At the rVV10 level, InGaSSe$_2$ (R3m, No. 160) (remark: doubtful: the gap is so narrow that the bands may be inverted) shows a conduction-band effective mass of 0.08 mₑ.
At the r2SCAN+D3(BJ) level, InSnO$_3$ (P-31m, No. 162) shows a conduction-band effective mass of 0.23 mₑ.
At the vdW-DF2 level, CaS$_3$ (Aea2, No. 41) ((001) in-plane biaxial strain of -2.25%) shows a strain energy of 4.721 meV/atom and an average in-plane stress (σ$_{xx}$ + σ$_{yy}$)/2 (tensile > 0) of -1.418 GPa.
According to HSE06, Mn2P (P4/nmm) (on the lattice of Mn2As) has an average DOS within approximately ±0.2 eV of the Fermi level of 0.179 states/eV per atom, a spin polarization P close to the Fermi level of -17.33 % and a largest atomic spin magnetic moment of 4.475 Bohr magnetons. When unstrained Mn2P (hexagonal, P-62m) is measured, the ordered moment is 1.68 μB (for Mn, 4.2 K, Mn II site).